DFT (PBEsol) run on Sc4PtCo2Ga intermetallic (#166) finished: elastic constant C13 = 77.20 GPa, elastic constant C33 = 201.2 GPa, elastic constant C44 = 46.84 GPa, largest spin moment on one atom = 0.881 μB, Poisson's ratio (Hill average) = 0.314, longitudinal speed of sound in a polycrystal = 5.094 km/s
DFT (r2SCAN) run on Mo2Ag2CoAl3 intermetallic (#99) finished: elastic constant C13 = 93.97 GPa, elastic constant C33 = 227.4 GPa, elastic constant C44 = 74.40 GPa, largest spin moment on one atom = 1.935 μB, Poisson's ratio (Hill average) = 0.329
hybrid DFT (HSE06) run on Mg5BeSSe5 (#146) finished: elastic constant C13 = 36.95 GPa, elastic constant C33 = 84.17 GPa, elastic constant C44 = 19.33 GPa, Poisson's ratio (Hill average) = 0.330, longitudinal speed of sound in a polycrystal = 5.057 km/s, transverse speed of sound in a polycrystal = 2.550 km/s
rVV10 run on VPtSe2Te2 (#164), on the lattice of TaPtSe2Te2 finished: elastic constant C13 = 21.84 GPa, elastic constant C33 = 17.52 GPa, elastic constant C44 = 11.09 GPa, largest spin moment on one atom = 1.407 μB, Poisson's ratio (Hill average) = 0.307
DFT (r2SCAN) run on strontium lithium antimonide SrLiSb (#194) finished: elastic constant C13 = 19.31 GPa, elastic constant C33 = 52.27 GPa, elastic constant C44 = 30.62 GPa, Poisson's ratio (Hill average) = 0.174, longitudinal speed of sound in a polycrystal = 4.212 km/s, transverse speed of sound in a polycrystal = 2.647 km/s
DFT (PBEsol) run on K2CdSnI6 (R3) finished: elastic constant C13 = 15.58 GPa, elastic constant C33 = 20.96 GPa, elastic constant C44 = 6.14 GPa, Poisson's ratio (Hill average) = 0.376, longitudinal speed of sound in a polycrystal = 2.475 km/s, transverse speed of sound in a polycrystal = 1.104 km/s
DFT (LDA) run on Sr2ZrO2S2 (I4/mmm) finished: elastic constant C13 = 34.58 GPa, elastic constant C33 = 145.9 GPa, elastic constant C44 = 37.52 GPa, Poisson's ratio (Hill average) = 0.249, longitudinal speed of sound in a polycrystal = 6.143 km/s, transverse speed of sound in a polycrystal = 3.551 km/s
DFT (r2SCAN) run on YGa2AlN4 (I-4) finished: elastic constant C13 = 147.3 GPa, elastic constant C33 = 197.6 GPa, elastic constant C44 = 94.28 GPa, Poisson's ratio (Hill average) = 0.332, longitudinal speed of sound in a polycrystal = 7.054 km/s, transverse speed of sound in a polycrystal = 3.535 km/s
DFT (PBEsol) run on NbAg2 intermetallic (#191) finished: elastic constant C13 = 69.00 GPa, elastic constant C44 = 42.09 GPa, Poisson's ratio (Hill average) = 0.307, longitudinal speed of sound in a polycrystal = 4.996 km/s, transverse speed of sound in a polycrystal = 2.636 km/s, elastic Debye temperature = 343.5 K
PBEsol+U+SOC run on CuAl3P2S2 (#115) finished: elastic constant C13 = 66.87 GPa, elastic constant C33 = 115.5 GPa, elastic constant C44 = 50.52 GPa, Poisson's ratio (Hill average) = 0.300, longitudinal speed of sound in a polycrystal = 6.891 km/s, transverse speed of sound in a polycrystal = 3.682 km/s
DFT (PBEsol) run on AuScO2 (R-3m) finished: elastic constant C13 = 119.1 GPa, elastic constant C33 = 386.2 GPa, elastic constant C44 = 18.50 GPa, Poisson's ratio (Hill average) = 0.368, longitudinal speed of sound in a polycrystal = 4.985 km/s, transverse speed of sound in a polycrystal = 2.275 km/s
DFT (PBEsol) run on HgMoIr2 intermetallic (#123) finished: elastic constant C13 = 174.6 GPa, elastic constant C33 = 329.8 GPa, elastic constant C44 = 85.76 GPa, Poisson's ratio (Hill average) = 0.318, longitudinal speed of sound in a polycrystal = 4.556 km/s, transverse speed of sound in a polycrystal = 2.354 km/s
DFT (r2SCAN) run on Ti3MoRu3Co intermetallic (#99) finished: elastic constant C13 = 162.1 GPa, elastic constant C33 = 356.6 GPa, elastic constant C44 = 103.8 GPa, largest spin moment on one atom = 1.764 μB, Poisson's ratio (Hill average) = 0.296, longitudinal speed of sound in a polycrystal = 6.493 km/s
DFT (r2SCAN) run on Mn4Co3Ni (P4/mmm) finished: elastic constant C13 = 137.5 GPa, elastic constant C33 = 302.1 GPa, elastic constant C44 = 132.1 GPa, largest spin moment on one atom = 3.471 μB, orbital moment of the most magnetic element = 0.007 μB, Poisson's ratio (Hill average) = 0.262
DFT (r2SCAN) run on PbGeTeO6 (#188) finished: elastic constant C13 = 61.57 GPa, elastic constant C33 = 133.8 GPa, elastic constant C44 = 33.37 GPa, Poisson's ratio (Hill average) = 0.318, longitudinal speed of sound in a polycrystal = 5.164 km/s, transverse speed of sound in a polycrystal = 2.668 km/s
DFT (r2SCAN) run on SnSeO (#144) finished: elastic constant C13 = 16.48 GPa, elastic constant C33 = 49.30 GPa, elastic constant C44 = 15.62 GPa, Poisson's ratio (Hill average) = 0.293, longitudinal speed of sound in a polycrystal = 2.818 km/s, transverse speed of sound in a polycrystal = 1.525 km/s
hybrid DFT (HSE06) run on TiFeGa intermetallic (#107), on the lattice of VFeGa finished: elastic constant C13 = 202.8 GPa, elastic constant C33 = 295.3 GPa, elastic constant C44 = 96.12 GPa, Poisson's ratio (Hill average) = 0.323, longitudinal speed of sound in a polycrystal = 6.917 km/s, transverse speed of sound in a polycrystal = 3.535 km/s
DFT (PBEsol) run on sodium indium molybdenum fluoride NaInMoF6 (#149) finished: elastic constant C13 = 16.96 GPa, elastic constant C33 = 21.92 GPa, elastic constant C44 = 9.95 GPa, largest spin moment on one atom = 1.664 μB, Poisson's ratio (Hill average) = 0.348, longitudinal speed of sound in a polycrystal = 3.005 km/s
DFT (PBEsol) run on NaLiNb2S4 (P-3m1) finished: elastic constant C13 = 40.75 GPa, elastic constant C33 = 141.7 GPa, elastic constant C44 = 48.51 GPa, Poisson's ratio (Hill average) = 0.227, longitudinal speed of sound in a polycrystal = 6.132 km/s, transverse speed of sound in a polycrystal = 3.642 km/s
DFT (PBEsol) run on BaPbPCl (#160) finished: elastic constant C13 = 14.83 GPa, elastic constant C33 = 26.21 GPa, elastic constant C44 = 11.77 GPa, Poisson's ratio (Hill average) = 0.267, longitudinal speed of sound in a polycrystal = 2.770 km/s, transverse speed of sound in a polycrystal = 1.562 km/s
DFT (r2SCAN) run on cadmium magnesium zinc sulfide CdMg2ZnS4 (#156) finished: elastic constant C13 = 43.56 GPa, elastic constant C33 = 112.0 GPa, elastic constant C44 = 18.11 GPa, Poisson's ratio (Hill average) = 0.347, longitudinal speed of sound in a polycrystal = 5.312 km/s, transverse speed of sound in a polycrystal = 2.570 km/s
DFT (r2SCAN) run on ScCu2Zn (P4/mmm) finished: elastic constant C13 = 97.62 GPa, elastic constant C33 = 147.2 GPa, elastic constant C44 = 61.62 GPa, Poisson's ratio (Hill average) = 0.327, longitudinal speed of sound in a polycrystal = 4.967 km/s, transverse speed of sound in a polycrystal = 2.518 km/s
DFT (PBEsol) run on iron silicide Fe5Si (#123) (remark: doubtful: it relaxed to a cell whose proportions differ from the given one's by over 8%) finished: elastic constant C13 = 175.1 GPa, elastic constant C33 = 328.8 GPa, elastic constant C44 = 145.2 GPa, largest spin moment on one atom = 2.376 μB, Poisson's ratio (Hill average) = 0.290
DFT (PBEsol) run on Mo2NiCo intermetallic (#123) (remark: doubtful) finished: elastic constant C13 = 200.1 GPa, elastic constant C33 = 398.9 GPa, elastic constant C44 = 172.4 GPa, Poisson's ratio (Hill average) = 0.307